Simulation summary

| Compound | Space group | Method | Result |
|---|---|---|---|
| Sr2GeN2 | Cmce | r2SCAN+rVV10 | ΔEf -0.87 eV/atom |
| Cu₂GeTeSe₂ | Imm2, #44 | r2SCAN | total magnetic moment per atom 0.00 μB/atom |